Simulation summary

Q: What does r2SCAN+rVV10//rev-vdW-DF2 give for the reaction SiHCH3* → SiCH3* + H* on Cu(111) (remark: not checked against measurements)?
A: The reaction energy (each species adsorbed separately) is -0.11 eV.

Q: What does r2SCAN+rVV10 give for the reaction C4H10O3P* + H2O → BuPO3H2 + OH* at a full inhibitor layer of butylphosphonic acid (bound by BuPO3H2 + OH* → PC4H10O3* + H2O; 4.5 per nm²) on hydroxylated m-ZrO2(-111) surface (4.5 bridging OH/nm²) (1.33 nm² surface unit cell) (remark: this method missed its lab check on layers' densities and losses; the reference surface relaxed to a lower form)?
A: The reaction energy (from the separated reactants to the adsorbed products) is 0.32 eV.

Q: What does r2SCAN+rVV10 give for the reaction SiMe2Cl2 → SiC2H6* + Cl* + Cl* (in which further bonds part too; SiMe2Cl2 = dichlorodimethylsilane) on W (110), bare (1.13 nm² surface unit cell) (remark: not checked against measurements; other bonds change too)?
A: The reaction energy (from the separated reactants to the adsorbed products, with the surface annealed) is -3.67 eV.

Task: estimate the optB88-vdW//r2SCAN+rVV10 result for the reaction Ru(EtCp)2 → C14H17Ru* + H* (by C-H scission; Ru(EtCp)2 = bis(ethylcyclopentadienyl)ruthenium) at a full inhibitor layer of butanethiol (bound by BuSH → C4H9S* + ½ H2; 5.7 per nm²), less one molecule per cell, on Ru (0001), bare (1.57 nm² surface unit cell) (remark: not checked against measurements).
Answer: reaction energy (from the separated reactants to the adsorbed products) -0.23 eV

Task: estimate the rev-vdW-DF2//r2SCAN+rVV10 result for the reaction Mo(CO)6 → Mo(CO)5* + CO on a-SiO2 with a surface OH coverage of 4.1 per nm² (1.45 nm² surface unit cell) (remark: not checked against measurements; one patch of a glass that a learned potential made; the slab has a lower form).
Answer: reaction energy (from the separated reactants to the adsorbed products) 0.32 eV, reaction energy (from the separated reactants to the separated products) 0.41 eV and desorption energy of the gaseous product 0.09 eV

Task: estimate the HSE06-D3(BJ)//r2SCAN+rVV10 result for the etch step (*N)SiF3 + HF(g) + NH3(g) → *NH + NH3(g) + SiF4(g) (HF breaking the last Si-N back bond, with NH3 as the proton's relay; once the site has reacted with 2 HF) on β-Si3N4(0001) surface with 6.0 OH groups and 6.0 NH groups per nm² (1.50 nm² supercell) (remark: not checked against measurements; the surface is metastable, as it has a lower form).
Answer: reaction energy (from the separated reactants to the separated products) -0.53 eV, reaction energy (from the separated reactants to the separated products, at the best site found) -0.64 eV, reaction energy (from the separated reactants to the adsorbed products, before desorption) -1.50 eV and desorption energy of both gaseous products 0.97 eV

Q: What does rev-vdW-DF2 give for the reaction CH3CH2C(O)CHCHCHCH* → CH3CH2C(O)CCHCHCH* + H* on Co(0001) (remark: not checked against measurements)?
A: The reaction energy (each species adsorbed separately) is -0.16 eV.

Task: estimate the rev-vdW-DF2 result for SiH2Cl* dissociation to SiH2* + Cl* over the Ru/Si-terminated CsCl-type RuSi(110) slab (remark: not checked against measurements).
Answer: reaction energy (each species adsorbed separately) 0.65 eV